Computed values

Crystal & Case & Method & Remark & Result \\
\hline
bare TiN(100) & (dimethylamino)dimethyl(3,3,3-trifluoropropyl)silane adsorbed, 1.16 nm² cell, gas at 10 Pa & transition-state theory on rev-vdW-DF2//r2SCAN+rVV10 & not checked against measurements & log10 of the fractional coverage of physisorbed or chemisorbed intact molecules in equilibrium with the gas at 250 °C, not counting reactions -6.3 \\
a-HfO$_{2}$ slab with 6.7 surface OH per nm² & reaction O-H* + Hf(NMe2)4 → O-Hf(NMe2)3* + HNMe2 (Hf(NMe2)4 = tetrakis(dimethylamido)hafnium) at a full inhibitor layer of octylphosphonic acid (bound by OctPO3H2 + OH* → PC8H17O3* + H* + H2O; 5.0 per nm²), 1.19 nm² supercell, gas pressure 10 Pa & transition-state theory on HSE06-D3(BJ)//r2SCAN+rVV10 & not checked against measurements; from a constrained structure, not a true saddle; one patch of a glass that a learned potential made; the final products' energy is unknown; the reference layer relaxed to a lower form; with estimated vibrations & log10 of the site-normalised net rate (s⁻¹) at 150 °C, parallel reactions not considered -187.9; log10 of the site-normalised net rate (s⁻¹) at 250 °C, parallel reactions not considered -153.0; log10 of the site-normalised net rate (s⁻¹) at 350 °C, parallel reactions not considered -129.3 \\
clean Ru(0001) surface & tris(acetylacetonato)ruthenium adsorbed on a full inhibitor layer of aniline (bound by aniline → C6H6N* + ½ H2; 1.9 per nm²), less one molecule per cell,, 1.57 nm² supercell, gas pressure 10 Pa & transition-state theory on optB88-vdW//r2SCAN+rVV10 & not checked against measurements; with estimated vibrations & log10 of the fractional coverage of physisorbed or chemisorbed intact molecules in equilibrium with the gas at 250 °C, not counting reactions 0.0 \\
methylated amorphous SiO2 (a model of SiOCH), with 2.8 Si-CH3 and 1.4 OH per nm² & reaction OH* + PhPO3H2 → C6H6O3P* + H2O (PhPO3H2 = phenylphosphonic acid), 1.45 nm² cell & rev-vdW-DF2//r2SCAN+rVV10 & not checked against measurements; one patch of a glass that a learned potential made; the slab may have a lower form & energy of the adsorbed products relative to the separated reactants -0.73 eV; ΔE, separated reactants → separated products -0.30 eV; annealed-surface reaction energy, separated reactants to separated products -0.45 eV; reaction energy for desorption of the gaseous product 0.43 eV \\